B3LYP-D4/C-PCM gives the intermediate in the aqueous cleavage of the Si-O bond of Si(CH2Cl)(OH)2-OSiH3 (a cluster model of a low-k film or a silane's monolayer) by H3PO4 (3 further explicit waters, etchant at 1 mol/L, associative path; at this point: adduct) a Si-O distance (bond to the leaving group) of 1.658 Å.

HSE gives the point defect Y$_{Hf}$ in baddeleyite-type HfO$_{2}$ (net spin 1 μB at charge 0 and 0 μB at charge -1) (remark: the same atoms are lower as another defect; such energies were too low in their lab check) a vertical emission energy if radiative (electron capture at charge 0) of 3.96 eV.